Computed values

rev-vdW-DF2 predicts that Sn₂PtTe₆ (space group P3̄m1) (remark: doubtful) has a density of states within about 0.2 eV of the Fermi level of 0.572 states/eV per atom.

PBEsol predicts that ScTi₂Al₄ (space group I4/mmm) has a formation energy of -0.41 eV/atom.